Simulation summary

Compound  Space group  System  Theory  Mean distance to the nearest neighbour [Å]  Distance between the film's outermost nuclei [Å]  Shortest distance between two atoms [Å]
(110) AlCu2Mo surface  P4/mmm  film thickness 7.9 Å  DFT-PBE  2.511  6.396  2.478
(100) GaTh2 surface  I4/mcm  film thickness 11.2 Å  DFT-r2SCAN  3.063  9.386  2.926